Computed values

Calculations on the (30-31) surface of Li2Ag [P6/mmm] with PBEsol yield an E_surf of 0.68 J m-2.
With r²SCAN, we obtain for the (010) surface of triclinic Bi3NbO7 [P-1, #2] an E_surf of 0.70 J m-2.
With r2SCAN+rVV10, we obtain for the (10-1) surface of monoclinic MgHf3S6 [C2/m, #12] an E_surf of 0.71 J m-2.
Calculations on the (100) surface of tetragonal Ba2Pd [P4_2/mnm, #136] with r²SCAN yield an E_surf of 0.53 J m-2.
Calculations on the (111) surface of tetragonal Ca5Sn2Ge2Te3 [P4/mmm, #123] with r²SCAN yield an E_surf of 0.43 J m-2.
Calculations on the (01-15) surface of Cd2SeS [R3m] with r²SCAN (remark: may be polar) yield an E_surf of 0.57 J m-2.
With r²SCAN, we obtain for the (210) surface of cubic RbBiO3 [Pm-3m, #221] an E_surf of 0.80 J m-2.
Calculations on the (10-10) surface of trigonal Sr3Mg2CdZn3Sb6 [P31m, #157] with r²SCAN yield an E_surf of 0.53 J m-2.
Calculations on the (0001) surface of BiInO3 [R3c] with r2SCAN+rVV10 (remark: may be polar) yield an E_surf of 1.31 J m-2.
Calculations on the (010) surface of Rb2O2 [Immm] with r²SCAN yield an E_surf of 0.32 J m-2.
Calculations on the (121) surface of BeGa2O4 [Pnma] with r²SCAN yield an E_surf of 1.54 J m-2.
Calculations on the (010) surface of ZnIn2GeN4 [Pmn21] with r2SCAN+rVV10 yield an E_surf of 1.80 J m-2.
Calculations on the (111) surface of Cs2GeCl2F2 [Pnma] with r2SCAN+rVV10 yield an E_surf of 0.27 J m-2.
With r²SCAN, we obtain for the (021) surface of orthorhombic Cu3TeS2 [Imm2, #44] an E_surf of 0.45 J m-2.
With r²SCAN, we obtain for the (10-10) surface of beta-ditantalum nitride an E_surf of 3.00 J m-2.
Calculations on the (0001) surface of Ca6N3IBr2 [P-3m1] with r²SCAN yield an E_surf of 0.32 J m-2.